PBEsol ΔSCF on r²SCAN+rVV10 geometries run on HfO2(-111) (monoclinic, hydroxylated, 2.3 terminal OH + 2.3 bridging OH + 2.3 H2O per nm²), surface O atom (bonded to Hf, and to Ta of the adsorbate; accepting an H bond from O; 0.3 Å below the adsorbate-free surface's top heavy atom) beside the adsorbed product of the step O-H* + Ta(NMe2)5 → O-Ta(NMe2)4* + HNMe2, coverage 0.76 × 10¹⁴ cm⁻² (remark: its lab check passed, but had no case like this; the product may have lower forms) finished: O 1s binding energy (referenced to the vacuum level of the adsorbate-free surface, calibrated to one measured line) = 534.92 eV, O 1s core-level shift with respect to the substrate line = 0.04 eV
HSE06 on r²SCAN geometries run on amorphous InGaZnO_x (In/Ga/Zn molar ratio 1/4/1), O atom (bonded to 2 In and 2 Ga; 3.91 Å from the defect) at interstitial H (charge +1; as a hydroxyl; nearest metals Ga at 2.3 Å, Ga at 2.4 Å, Ga at 2.7 Å, Ga at 3.0 Å and Ga at 3.0 Å) (remark: such values missed their lab check; a learned potential made the glass) finished: nuclear quadrupole coupling constant C_Q of ¹⁷O = 4.16 MHz
HSE06 on r²SCAN geometries run on aluminium arsenide (F-43m, No. 216), C substituting for As at the Al core of a 90° Shockley partial, Burgers vector 1/6⟨112⟩, line along ⟨110⟩, glide plane (111), core structure: glide set, with the double-period reconstruction, one defect per 16.1 Å of line (remark: the same calculation in r2SCAN missed its lab check in Si; includes the potential of a charged line, which depends on the cell) finished: defect–dislocation interaction energy, attraction counted as positive, Fermi energy 0.94 eV above the valence band edge = 0.96 eV, defect–dislocation interaction energy, attraction counted as positive, Fermi energy 1.68 eV above the valence band edge = 0.05 eV
HISS run on P vacancy near the interface of coherently strained In0.5Ga0.5P on GaAs(001), 6.3 Å into the In0.5Ga0.5P from interface 1, at a site bonded to 2 Ga + 2 In, Fermi level at the VBM of GaAs, against black P (remark: one site in one model; includes a wider rearrangement of the stack; not checked against measurements) finished: ΔHf (q = -3) = 7.58 eV
HSE06 run on alpha-calcium difluoride, pair made of a Na-for-Ca substitution and a Na-for-Ca substitution, ground-state structure at each charge state q (remark: the supercell may bias an open shell's anisotropy; not checked against measurements) finished: ΔEf (q = -1, EF = E_VBM) at a hydrostatic volume change ΔV/V0 = -1.5% = 37 meV, ΔEf (q = -1, EF = E_VBM) at a hydrostatic volume change ΔV/V0 = +1.5% = -47 meV, formation energy relative to the unstrained crystal at -2% biaxial strain in the (001) plane, most stable orientation, defect charge -1, Fermi energy at the valence band edge = -70 meV, formation energy relative to the unstrained crystal at +2% biaxial strain in the (001) plane, most stable orientation, defect charge -1, Fermi energy at the valence band edge = -329 meV, strain-induced shift in formation energy for the lowest-energy defect orientation, uniaxial stress along [110], -1% strain, q = -1, EF = E_VBM = -7 meV, strain-induced shift in formation energy for the lowest-energy defect orientation, uniaxial stress along [110], +1% strain, q = -1, EF = E_VBM = -42 meV
HSE06 run on Si2N2O/Si(001) interface with a nearby nitrogen vacancy, layer: amorphous Si2N2O, distance from interface 1: 4.3 Å, bonded atoms: 3 Si (remark: one site in one model; shallow levels aren't counted) finished: stable charge state at the Si VBM = 1 e, charge state of lowest formation energy at the Si conduction band minimum = -1 e
rev-vdW-DF2 run on reaction Ir(acac)(CO)2* + O* → Ir(CO)2* + CH3C(O)2CHC(CH3)O* on Ir(111) precovered with 7.4 O per nm², 1.61 nm² cell, acac: acetylacetonate (remark: the barrier may be far too high, as the path may not begin at the reactant's lowest pose; the barrier may be too low, as DFT didn't follow the whole path; DFT didn't follow the whole path) finished: Ir-O bond length in the transition state (breaking bond) = 2.33 Å, C···O distance in the TS geometry (bond making) = 1.42 Å, magnitude of the TS imaginary frequency with the slab atoms held fixed = 46 1/cm, transition-state net Bader charge of the adsorbate = -0.86 e, zero-point energy correction to the forward activation energy = -0.06 eV
r2SCAN run on amorphous gallium zinc oxide with an atomic Ga:Zn ratio of 1:1, Ga atom (bonded to 4 O; 3.68 Å from the defect) at an O vacancy holding one H (charge -1; as H on metal; the missing O was bonded to 2 Ga and 1 Zn; nearest metals Ga at 1.2 Å, Ga at 1.7 Å, Zn at 2.7 Å, Ga at 3.5 Å and Zn at 3.6 Å) (remark: such values missed their lab check; a learned potential made the glass; metals trap two of the electrons) finished: ⁷¹Ga quadrupole coupling constant (C_Q) = 10.9 MHz, asymmetry ηQ of the quadrupole coupling tensor = 0.63